formula & symmetry & functional & mean electron effective mass [electron masses] \\
\hline
Al2Ga2Ag3CuTe8 & C2 & r²SCAN & 0.09 \\
CaSrNH & Imma & HSE06 & 0.63 \\